Simulation summary

Compound & Space group & System & Method & Result & measured \\
\hline
HfTiAuN & Cmcm, No. 63 & Au-197 Mossbauer data & r2SCAN meta-GGA & quadrupole splitting (Au) 3.21 mm/s; field gradient Vzz (Au) 30.2 ×10²¹ V/m²; field gradient's asymmetry (Au) 0.13 & - \\
Ni2Au2Zn3 & C2/m, No. 12 & - & r2SCAN meta-GGA & field gradient Vzz (Au) 8.70 ×10²¹ V/m²; field gradient's asymmetry (Au) 0.01 & - \\
K2Cr3As3 & Amm2, No. 38 & - & r2SCAN meta-GGA & Curie Weiss temperature -353 K & - \\
Mg2Ti3O8 & P6_3mc, No. 186 & manganese incorporated on the magnesium sublattice, site 2b at 1/3 2/3 0.39 & r²SCAN with HSE06 band edges & unpaired electrons (charge +5) 2 & - \\
LaTa4O12 & Im-3m & - & r2SCAN meta-GGA & spin wave stiffness 327 meV Å²; exchange stiffness 0.50 pJ/m & - \\
Zr2TlC MAX phase & - & CB electrons & HSE06 + spin-orbit coupling & Seebeck coefficient at 300 K (doping 1e+18 per cm³) 7 μV/K; Seebeck coefficient at 300 K (doping 1e+19 per cm³) 7 μV/K; Seebeck coefficient at 300 K (doping 1e+20 per cm³) 7 μV/K & - \\
SrAu2Si2 & I4/mmm & - & r2SCAN meta-GGA & quadrupole coupling size (Au) 76.7 MHz; highest NQR line (Au) 38.3 MHz; field gradient Vzz (Si) 0.15 ×10²¹ V/m² & - \\
CaAuAl4 & Cmcm, No. 63 & - & r2SCAN meta-GGA & quadrupole coupling size (Au) 58.0 MHz; highest NQR line (Au) 32.7 MHz & - \\
BaCu2Te2 & Pnma & - & GW (G₀W₀@r²SCAN) & calculated band gap 1.39 eV & - \\
AgAsSe2 & R-3m, No. 166 & on the r2SCAN structure & G₀W₀@r²SCAN, plus r²SCAN's shift by spin-orbit coupling & calculated least direct gap 1.08 eV & AgAsSe2 (rocksalt (B1), Fm-3m): band gap 0.9 eV \\
Y2Co17 & R-3m, No. 166 & - & r²SCAN + spin-orbit coupling & orbital moments (spins along c, Y) -0.024 μB; orbital moments (spins along a, Y) -0.023 μB & - \\
LaPt4Sn & F-43m & - & r2SCAN meta-GGA & field gradient Vzz (Pt) -27.2 ×10²¹ V/m²; field gradient's asymmetry (Pt) 0.00 & - \\